PBE+D3(BJ) predicts that Mo2ReS5Se (P3m1) (+1.8% shear, axes [1-100] and [0001]) has a calculated electronic band gap of 0.00 eV.